Computed values

We ran r2SCAN ΔSCF on r2SCAN+rVV10 geometries on an F atom (in a molecule with no bond to the surface; bonded to C; one of 6 alike) of intact adsorbed hexafluoroacetylacetone (enol) on amorphous Si3N4 with areal densities of 4.3 × 10¹⁴ NH2/cm² and 4.3 × 10¹⁴ NH/cm² (coverage = 0.86/nm2) (remark: not checked against measurements; one small patch, and a learned potential made the glass; the surface is metastable, as it has a lower form; at best metastable, as a reacted form is lower; less sure, as electrons probably drifted into a level that the hole pulls down) and found that its F 1s binding energy shift with respect to F bonded to C in Hhfac vapor, average of 6 like atoms is -1.60 eV and its final-state (screening) part of the F 1s shift (relative to F bonded to C in gaseous Hhfac, a mean over 6 such atoms) is -1.11 eV.
We ran PBEsol ΔSCF on r2SCAN+rVV10 geometries on an F atom (in C4F5; bonded to C; F-C 1.31 Å) of reacted hexafluorobutadiene (split into F (on Ru) and C4F5 (on O and Ru)) on (0001) face of ruthenium with 25% of its hcp hollows filled by oxygen in a 2×2 superstructure (coverage = 0.99/nm2) (remark: not checked against measurements; other products may be lower) and found that its E_B(F 1s) plus adsorbate-free surface work function, minus E_B of F bonded to C in gaseous C4F6 (F–C 1.31 Å) is -2.74 eV.
We ran HSE06 ΔSCF on r2SCAN+rVV10 geometries on an F atom (in F5W; bonded to W; F-W 1.90 Å; one of 4 alike) of the adsorbed product of the step WF6 → WF5* + F* on bare InP(110) (coverage 0.68 per nm²) (remark: not checked against measurements; the product may have lower forms; less sure, as electrons probably drifted into a level that the hole pulls down) and found that its F 1s binding energy minus that of F bonded to W in gaseous WF6 is -3.19 eV.
When an F atom (bonded to Ta, and to Ir of the surface; one of 2 alike) of intact adsorbed TaF5 on (2×2) phase of fcc-site O on Ir(111) at 1/4 ML coverage (coverage = 0.98/nm2) is calculated with RPBE ΔSCF on r2SCAN+rVV10 geometries (remark: not checked against measurements; a bond of the surface opens), the ΔE_B(F 1s) + Φ(adsorbate-free surface), relative to the average over 5 F bonded to Ta in gaseous TaF5 is -3.82 eV.
When an F atom (bonded to Si of the surface; one of 3 alike) of reacted NF3 (split into N (on Si) and 3 × F (on Si)) on Si(100)-(2×1), with one NH2 and one H on each dimer, and every NH2 on the same side of the row (coverage 0.85 per nm²) is calculated with r2SCAN ΔSCF on r2SCAN+rVV10 geometries (remark: not checked against measurements; other products may be lower), the F 1s binding energy minus that of F bonded to N in gaseous NF3 is -4.50 eV, the F 1s BE shift, initial-state part (reference: F bonded to N in gas-phase NF3) is -2.76 eV and the final-state term of ΔBE(F 1s) vs. gas-phase NF3 (reference F bonded to N) is -1.74 eV.
We ran HSE06 ΔSCF on r2SCAN+rVV10 geometries on an F atom (bonded to Mo, and to Hf of the surface; one of 3 alike) of intact adsorbed MoF6 on am-HfO2 with a surface F concentration of 6.7 at./nm² (coverage = 0.84/nm2) (remark: not checked against measurements; one small patch, and a learned potential made the glass; the surface is metastable, as it has a lower form; a bond of the surface opens) and found that its F 1s binding energy minus that of F bonded to Mo in gaseous MoF6 is -2.56 eV.
We ran r2SCAN ΔSCF on r2SCAN+rVV10 geometries on an F atom (bonded to Al of the surface) of reacted hexafluoroacetylacetone (enol) (split into C5H2F5O2 (on Al and N) and F (on Al)) on clean (10-10)-oriented AlN surface (coverage = 1.08/nm2) (remark: not checked against measurements; other products may be lower) and found that its core-level F 1s binding-energy shift (relative to F bonded to C in gaseous Hhfac, F-C 1.35 Å) is -5.70 eV, its initial-state part of the F 1s shift (relative to F bonded to C in gaseous Hhfac, F-C 1.35 Å) is -4.26 eV and its final-state (screening) part of the F 1s shift (relative to F bonded to C in gaseous Hhfac, F-C 1.35 Å) is -1.44 eV.
When an F atom (bonded to C, and to Al of the surface) of intact adsorbed CH3F on bare (0001) surface of α-Al2O3 (coverage = 0.73/nm2) is calculated with r2SCAN ΔSCF on r2SCAN+rVV10 geometries (remark: not checked against measurements; less sure, as electrons probably drifted into a level that the hole pulls down), the F 1s binding energy minus that of F bonded to C in gaseous CH3F is 1.15 eV and the final-state term of ΔBE(F 1s) vs. gas-phase CH3F (reference F bonded to C) is -1.54 eV.
When an F atom (bonded to 3 La of the surface) of reacted SF6 (split into F4S (on La) and 2 × F (on La)) on bare hexagonal La2O3(0001) (coverage 0.83 per nm²) is calculated with HSE06 ΔSCF on r2SCAN+rVV10 geometries (remark: not checked against measurements; other products may be lower; a little less sure, as it converged slowly), the F 1s binding energy minus that of F bonded to S in gaseous SF6 is -6.82 eV.
We ran PBEsol ΔSCF on r2SCAN+rVV10 geometries on an F atom (bonded to Si of the surface; F-surface Si 1.61 Å; one of 2 alike) of reacted ClF3 (split into Cl (on Si) and 3 × F (on Si)) on Si0.5Ge0.5(100) passivated with OH on the Si end and H on the Ge end of every dimer, switching sides from one dimer to the next in the row (coverage = 0.82/nm2) (remark: not checked against measurements; one random arrangement of the alloy; other products may be lower) and found that its F 1s BE shift from the 3-atom average of F bonded to Cl in gas-phase ClF3 is -3.75 eV.
We ran HSE06 ΔSCF on r2SCAN+rVV10 geometries on an F atom (in C2F3O2; bonded to C; one of 3 alike) of the adsorbed product of the step OH* + CF3COOH → O2CCF3* + H2O on hydroxylated β-Ga2O3(010), with 5.8 terminal OH and 5.8 bridging OH per nm² (coverage 0.73 per nm²) (remark: not checked against measurements; the product may have lower forms) and found that its F 1s binding energy minus that of F bonded to C in gaseous CF3COOH is -1.20 eV.
When an F atom (bonded to 2 Al of the surface; one of 2 alike) of the adsorbed product of the step WF5* → WF4* + F* (earlier: WF6 dissociates at its bond to F) on clean Al(111) (coverage = 0.91/nm2) is calculated with r2SCAN ΔSCF on r2SCAN+rVV10 geometries (remark: not checked against measurements; not fully relaxed in its magnetic state; may be in another magnetic state; the product may have lower forms), the BE(F 1s) + Φ(adsorbate-free surface) − BE(F 1s, F bonded to W in WF6 gas) is -3.43 eV, the F 1s BE shift, initial-state part (adsorbate-free surface WF added, reference: F bonded to W in gas-phase WF6) is -1.07 eV and the electronic relaxation part of the work-function-corrected fluorine 1s XPS shift vs. F attached to W in WF6 vapour (Φ of the adsorbate-free surface added) is -2.36 eV.
We ran PBEsol ΔSCF on r2SCAN+rVV10 geometries on an F atom (in F3S, which has no bond to the surface; bonded to S; one of 3 alike) of reacted SF6 (split into F3S (with no bond to the surface) and 3 × F (on Cu)) on bare Cu(100) (coverage 0.99 per nm²) (remark: not checked against measurements; other products may be lower; a charge-transfer final state, so the main line may lie higher) and found that its BE(F 1s) + Φ(adsorbate-free surface) − BE(F 1s, F bonded to S in SF6 gas) is -2.84 eV.